Computed values

Q: What does PBEsol on HSE06 geometries give for N on O's site next to Ti on Hf's site in monoclinic HfO2 (P21/c) (charge +2, spin 1/2, on the O site with 3 Hf at a mean 2.08 Å, about C1 symmetry, nucleus: O with 1 N at 1.37 Å, 2 Hf at 2.23 to 2.26 Å and 1 Ti at 2.26 Å, 1.37 Å from the atom with the most spin)?
A: The isotropic part of the ¹⁷O hyperfine tensor is -5.04 MHz, the A_dip(¹⁷O) (A∥ = A_iso + 2A_dip) is -20.8 MHz, the e²qQ/h for ¹⁷O is -10.4 MHz and the N↑ − N↓ in the atom's Voronoi cell is 0.125 electrons.

Task: estimate the HSE06 result for an osmium-for-zirconium substitution (OsZr) in monoclinic zirconium oxide (P2_1/c) (charge -1, spin 1/2, about C1 symmetry, nucleus: O with 1 Os at 2.02 Å and 2 Zr at 2.04 to 2.09 Å, 2.02 Å from the atom with the most spin).
Answer: isotropic part of the ¹⁷O hyperfine tensor -1.86 MHz, A_dip(¹⁷O) (A∥ = A_iso + 2A_dip) -5.15 MHz, e²qQ/h for ¹⁷O -3.35 MHz, EFG asymmetry parameter η 0.65, N↑ − N↓ in the atom's Voronoi cell 0.030 electrons and p-orbital spin population in the atom's PAW sphere 0.013 electrons